Crystal; Case; Functional; Remark; Unsigned vacuum potential jump ΔV_vac between opposite faces [eV]; Ionization potential change ΔI compared with the bare slab (bulk valence band top to vacuum level, both faces averaged) [eV]
slab model of the monoclinic HfO2 (-111) surface (P21/c, free-standing, 5 cation layers); after adsorption of 1 HF per 44 Å² on each of the two surfaces; r²SCAN+rVV10; "not checked against measurements; sensitive to the arrangement of H"; 0.00; -0.40